Simulation summary

low-density amorphous structure of InGaZnO₄ at 4.75 grams per cubic centimetre, Zn atom (bonded to 4 O; to 5 O without the defect; 2.51 Å from the defect) at an O vacancy holding one H (charge +1; as H on metal; the missing O was bonded to 1 In, 2 Ga and 1 Zn; nearest metals Ga at 1.9 Å, Ga at 2.2 Å, In at 2.3 Å, Zn at 2.5 Å and Ga at 3.0 Å); LAK on r2SCAN geometries (remark: such values missed their lab check; a learned potential made the glass); ⁶⁷Zn C_Q: -22.0 MHz
α-quartz SiO₂, aluminum dopant on a silicon site, spin magnetic moments of 2 and 1 μB in charge states +1 and 0, respectively; HISS; ΔQ (+1/0): 2.22 amu^½ Å; ΔR_max between charge states +1 and 0: 0.19 Å